DFT results

[HSE06 on r²SCAN geometries] cubic silicon (Si) in Fd3̄m, no. 227, (111)[11̄0] shear loading, all other σij = 0 (remark: on a coarse k-mesh that may miss the band edges): Eg at σ_max(r2SCAN) = 0.00 eV